amorphous Ga-Zn mixed oxide with a molar Ga-to-Zn ratio of 1:1, Zn atom (bonded to 3 O at 1.88 to 1.93 Å), sample 3, generated by quenching, no defect introduced by HSE06 on r²SCAN geometries (remark: such values missed their lab check; a learned potential made the glass) => quadrupole coupling C_Q of ⁶⁷Zn 53.3 MHz
non-crystalline In–Ga–Zn oxide with [In]:[Ga]:[Zn] = 5:1:3, Zn atom (bonded to 4 O at 1.89 to 2.15 Å), sample 6, generated by quenching, no defect introduced by r2SCAN (remark: such values missed their lab check; a learned potential made the glass) => quadrupole coupling C_Q of ⁶⁷Zn -24.4 MHz, field-gradient asymmetry η 0.81
amorphous In-Zn mixed oxide with a molar In-to-Zn ratio of 1:3, Zn atom (neighbours O at 1.87, 1.87 and 1.90 Å; nearest metal Zn at 2.74 Å; 3.6 Å from the defect) at interstitial H (charge +1; as a hydroxyl; nearest metals Zn at 2.4 Å, Zn at 2.5 Å, In at 2.6 Å, In at 2.9 Å and Zn at 2.9 Å) by r2SCAN (remark: such values missed their lab check; a learned potential made the glass; includes a lasting rearrangement of the glass) => quadrupole coupling C_Q of ⁶⁷Zn 56.5 MHz, field-gradient asymmetry η 0.19
amorphous Ga-Zn mixed oxide with a molar Ga-to-Zn ratio of 1:2, Zn atom (with a share of the trapped electrons; neighbours O at 1.86 and 1.99 Å; nearest metal Ga at 2.37 Å; 1.39 Å from the defect) at an O vacancy (charge 0; the missing O was bonded to 1 Ga and 3 Zn; nearest metals Zn at 1.4 Å, Ga at 1.7 Å, Zn at 2.5 Å, Zn at 2.7 Å and Zn at 2.8 Å) by LAK on r²SCAN geometries (remark: such values missed their lab check; a learned potential made the glass) => quadrupole coupling C_Q of ⁶⁷Zn 49.3 MHz, field-gradient asymmetry η 0.65
amorphous In-Zn mixed oxide with a molar In-to-Zn ratio of 1:1, Zn atom (bonded to 4 O; 3.94 Å from the defect) at an O vacancy with one H 2.3 Å away (charge -1; as H on metal; the missing O was bonded to 1 In and 3 Zn; the metals nearest to the vacant site are In at 1.9 Å, Zn at 2.0 Å, Zn at 2.2 Å, Zn at 2.2 Å and In at 3.0 Å) by r2SCAN (remark: such values missed their lab check; a learned potential made the glass; it may ionize in a larger cell; metals trap two of the electrons, and in HSE06 such forms are almost never as stable as charge +1) => quadrupole coupling C_Q of ⁶⁷Zn 11.6 MHz, field-gradient asymmetry η 0.19
non-crystalline In–Ga–Zn oxide with [In]:[Ga]:[Zn] = 3:2:1, Zn atom (bonded to 4 O; 3.80 Å from the defect) at an O vacancy (charge 0; the missing O was bonded to 1 In, 1 Ga and 1 Zn; nearest metals Zn at 1.5 Å, Ga at 1.7 Å, In at 2.5 Å, In at 3.1 Å and Ga at 3.4 Å) by HSE06 on r²SCAN geometries (remark: such values missed their lab check; a learned potential made the glass) => quadrupole coupling C_Q of ⁶⁷Zn 19.4 MHz
amorphous In-Zn oxide (In:Zn = 1:2), Zn atom (bonded to 4 O at 1.94 to 2.08 Å), defect-free, quenched sample 5 by HSE06 on r²SCAN geometries (remark: such values missed their lab check; a learned potential made the glass) => quadrupole coupling C_Q of ⁶⁷Zn 21.1 MHz
amorphous Ga-Zn mixed oxide with a molar Ga-to-Zn ratio of 5:1, Zn atom (bonded to 4 O; 3.79 Å from the defect) at an O vacancy holding one H (charge +1; as H on metal; the missing O was bonded to 2 Ga and 1 Zn; nearest metals Ga at 1.8 Å, Ga at 2.2 Å, Zn at 2.4 Å, Ga at 2.9 Å and Ga at 3.1 Å) by HSE06 on r²SCAN geometries (remark: such values missed their lab check; a learned potential made the glass) => quadrupole coupling C_Q of ⁶⁷Zn -20.7 MHz
amorphous Ga-Zn mixed oxide with a molar Ga-to-Zn ratio of 1:5, Zn atom (bonded to 3 O; to 5 O without the defect; 3.62 Å from the defect) at an O vacancy (charge +2; the missing O was bonded to 2 Ga and 1 Zn; nearest metals Zn at 2.3 Å, Ga at 2.9 Å, Ga at 2.9 Å, Zn at 3.0 Å and Zn at 3.2 Å) by LAK on r²SCAN geometries (remark: such values missed their lab check; a learned potential made the glass; includes a lasting rearrangement of the glass; the sign means little, as η is near 1) => quadrupole coupling C_Q of ⁶⁷Zn -47.1 MHz
amorphous In-Zn mixed oxide with a molar In-to-Zn ratio of 2:1, Zn atom (bonded to 4 O; 3.59 Å from the defect) at interstitial H (charge -1; as H on metal; nearest metals Zn at 1.6 Å, Zn at 1.7 Å, In at 2.9 Å, In at 3.3 Å and Zn at 3.6 Å) by LAK on r²SCAN geometries (remark: such values missed their lab check; a learned potential made the glass; usually not the lowest form at this charge; includes a lasting rearrangement of the glass) => quadrupole coupling C_Q of ⁶⁷Zn 21.9 MHz
non-crystalline In–Ga–Zn oxide with [In]:[Ga]:[Zn] = 2:1:3, Zn atom (bonded to 4 O; 2.61 Å from the defect) at interstitial H (charge +1; as a hydroxyl; nearest metals Ga at 2.4 Å, In at 2.5 Å, Zn at 2.6 Å, Zn at 2.7 Å and In at 3.2 Å) by HSE06 on r²SCAN geometries (remark: such values missed their lab check; a learned potential made the glass; includes a lasting rearrangement of the glass) => quadrupole coupling C_Q of ⁶⁷Zn -17.5 MHz
amorphous In-Zn oxide (In:Zn = 1:5), Zn atom (bonded to 4 O; 3.81 Å from the defect) at an O vacancy holding one H (charge +1; as H on metal; the missing O was bonded to 2 In and 1 Zn; nearest metals Zn at 2.0 Å, In at 2.1 Å, In at 2.5 Å, Zn at 2.8 Å and Zn at 3.2 Å) by LAK on r²SCAN geometries (remark: such values missed their lab check; a learned potential made the glass; the sign means little, as η is near 1) => quadrupole coupling C_Q of ⁶⁷Zn -25.0 MHz